HSE06 hybrid DFT gives CaHMgP in P4/nmm, tetragonal a wavenumber of the lowest-lying optical phonon at the Brillouin zone centre (negative if imaginary) of 84.89 cm-1. HSE06 hybrid DFT predicts that Bi2InTl in I-42d, tetragonal has a calculated band gap Eg of 0.0 eV.